Computed values

Calculations on PtGeAs (space group P21/c) with DFT-r2SCAN yield a volume of 18.2 Å³/atom.